amorphous Ta₂O₅ film surface with an areal OH density of 4.7/nm², reaction O-H* + Hf(NMe2)4 → O-Hf(NMe2)3* + HNMe2 (Hf(NMe2)4 = tetrakis(dimethylamido)hafnium) at a full inhibitor layer of acetylacetone (enol) (bound by Hacac + OH* → C5H7O2* + H2O; 3.1 per nm²), surface cell area 1.27 nm² by rev-vdW-DF2//r²SCAN+rVV10 (remark: not checked against measurements; one patch of a glass that a learned potential made; the slab has a lower form) => reaction energy before product desorption, relative to the separated reactants -1.00 eV
CH₃CNCH₃ adsorbed on Ru/Si-terminated CsCl-type RuSi(110) by rev-vdW-DF2 => closest C(ads)–Ru(surf) contact 2.08 Å, closest N(ads)–Ru(surf) contact 2.13 Å, adsorbate C–C bond length 1.50 Å, length of the longest C-N bond within the adsorbed species 1.46 Å